Simulation summary

Compound	Space group	Case	Functional	Remark	Result	lab value
Ti2BeAl2 intermetallic	No. 139	-	r²SCAN	the magnetic order is undecided	magnetization M 0.22 Bohr magnetons per atom	-
AlSiF7	Imma	temperature: 300	r²SCAN	-	4-phonon to total scattering rate ratio for heat-carrying modes (phonon BTE, r2SCAN, 300 K) 25 %; mean free path above which phonons carry half of the heat at 300 K (Boltzmann transport, r²SCAN) 9.7 nm	-
K2Na2Se3S3	P1	-	r2SCAN+rVV10	-	magnetization M 0.00 Bohr magnetons per atom	-
Li2AgSi2	I41/amd	-	r²SCAN	-	magnetization M 0.00 Bohr magnetons per atom	-
Cs4BaAs2	P42/mcm	-	r2SCAN+rVV10, averaged at 300 K	-	average hole effective mass 1.43 m₀	-
cesium phosphate	No. 62	no spin	r²SCAN	-	formation energy -2.35 eV per atom	Cs3PO4 (Pnma): formation enthalpy = -1909 kJ/mol (298 K)
calcium gallium titanium oxide (Ca3Ga2TiO8)	No. 7	-	r²SCAN	-	V/N 11.8 Å^3/atom	-
KZnSb	P-6m2	-	r2SCAN with spin-orbit coupling	-	valence-band-edge spin splitting calculated with r²SCAN 0.000 meV; Rashba spin-orbit coupling strength at the top of the valence band in r2SCAN 0.00 eV Å; r2SCAN spin splitting at the conduction band minimum 0.000 meV; Rashba parameter at the conduction band minimum (r2SCAN) 0.02 eV Å; valley splitting at the valence band maximum (r2SCAN) 0.000 meV	-